DFT results

Q: What does HSE06+D3(BJ) give for ordered InSe₀.₇₅S₀.₂₅ (Imm2, orthorhombic)?
A: The calculated largest Eg near the Fermi energy is 1.275 eV and the calculated energy gap between occupied and unoccupied states is 1.275 eV.

Q: What does SOGGA give for NbV5IrAu (Pmm2)?
A: The calculated band gap is 0.00 eV.